We ran LDA on wurtzite Al$_{0.67}$Sc$_{0.33}$N with 8.33% La on the cation sublattice ((0001) film, +3% epitaxial strain, one Al$_{28}$Sc$_{16}$La$_{4}$N$_{48}$ SQS supercell, single-domain state) (remark: not checked against measurements) and found that its elastic stiffness coefficient c11 (Voigt notation) is 235 GPa, its elastic stiffness coefficient c12 (Voigt notation) is 132 GPa, its elastic stiffness coefficient c13 (Voigt notation) is 131 GPa, its elastic stiffness coefficient c33 (Voigt notation) is 156 GPa and its elastic stiffness coefficient c44 (Voigt notation) is 97 GPa.
We ran LDA on Al- and Nb-codoped o-HfO$_{2}$ (Pca2₁), Al at 3.12% and Nb at 3.12% of the cation sublattice (fully relaxed, one Hf$_{30}$AlNbO$_{64}$ special quasirandom structure (SQS), single-domain, x_1 along the long axis and x_3 along P, with P referenced to fluorite) (remark: not checked against measurements) and found that its elastic stiffness coefficient c11 (Voigt notation) is 410 GPa, its elastic stiffness coefficient c22 (Voigt notation) is 411 GPa, its elastic stiffness coefficient c33 (Voigt notation) is 402 GPa, its elastic stiffness coefficient c23 (Voigt notation) is 138 GPa, its elastic stiffness coefficient c13 (Voigt notation) is 126 GPa and its elastic stiffness coefficient c12 (Voigt notation) is 161 GPa.